Calculated properties

CsMgBeBr5 in P1 | PET-MAD-S 1.6 (machine-learned potential) | B_0 9 GPa
Ga2Si2O7 in C2/m | TASK | average electron effective mass 0.45 m₀
Lu₂InSn₃O₆ in C2/m, #12, biaxially strained by -3% in the (010) plane, cell otherwise fixed | HSEsol+SOC | calculated band gap E_g 0.00 eV
chalcopyrite ZnGeP₂ in I4̄2d, #122, biaxially strained by +1% in the (110) plane, cell otherwise fixed | PBEsol | frequency of the lowest Γ-point optical mode (negative values denote imaginary frequencies) 95.02 cm⁻¹
HfIn₆ in Fm3̄m, #225 | WC | density of states N(E) averaged over approximately E_F ± 0.2 eV 0.448 states/eV per atom
Sr2Li2HfSe5 in C2/m, -1.5% biaxial strain in the (001) plane, other dimensions held | r2SCAN | total energy per atom referenced to zero strain 4.228 meV per atom | average in-plane normal stress (+ tensile, − compressive) -1.907 GPa
BaBi₂O₄ in C2/m, #12, at 4.5 GPa | rVV10 (remark: without LO-TO splitting) | ω_max(Γ) 622 cm⁻¹
InGeSn₄Te₆ in C2/m, #12 | PET-OMat-S (machine-learned potential) | modulus of rigidity (Hill average) 20.07 GPa | Hill-averaged Young's modulus 51.15 GPa | highest Γ-point phonon frequency of the simulation cell 134.5 cm⁻¹ | Hill-averaged Poisson ratio 0.274 | polycrystalline longitudinal elastic wave velocity v_l 3.213 km/s | polycrystalline transverse sound velocity 1.793 km/s